Sr2ZrTiO6 (I4/m, tetragonal), Nb_{Zr} defect, 1 in 4 by GGA-PBEsol → unit-cell edge length a 5.594 Å, c 8.045 Å, ⟨d⟩ from the doped site to its 6 NNs 1.998 Å, relative change in volume per atom -0.698 %
Cd12S10TeSe (P1, triclinic) by PET-MAD-S 1.6 (machine-learned potential) → speed of sound (shear waves, polycrystal) 1.769 km s⁻¹, Debye characteristic temperature from elastic data 199.7 K
monoclinic sodium nickel oxide(100) surface, 5.0 Å film by r2SCAN meta-GGA → surface energy σ 1.25 J/m²
Na6ZnGe2 (C2/m, monoclinic) by GGA-PBEsol → calculated electronic band gap 0.00 eV
lead titanate (P4mm, tetragonal), H_{i}[0] defect, 30-atom cell by GGA-PBEsol → calculated maximum gap around the Fermi energy 1.628 eV, calculated HOMO-LUMO energy gap ΔEHL 0.000 eV
Ga3Al2As4Sb (R3m, rhombohedral), Sb_{As}[0] defect (site 4 of 4), 30-atom cell, from the pure elements by GGA-PBEsol → formation energy 0.76 eV
brucite-type H2ZnO2, 2D sheet, 4 layers by HSE06@PBE → calculated electronic band gap 4.22 eV
HfMoCN (P3m1, trigonal) by SevenNet-l3i5 (machine-learned potential) → C44 103.1 GPa, polycrystalline Poisson's ratio ν (Hill average) 0.326, isotropic aggregate VP 6.346 km s⁻¹, speed of sound (shear waves, polycrystal) 3.224 km s⁻¹, Debye characteristic temperature from elastic data 479.4 K